Q: What does r2SCAN give for Co2NbSi in Fm-3m?
A: The max. atomic moment is 1.41 μ_B, the μ_0M_s is 0.68 T, the magnitude of the spin polarization at the Fermi level is 80 % and the energy of the lowest non-ferromagnetic order relative to the ferromagnetic state is 79.1 meV per magnetic atom.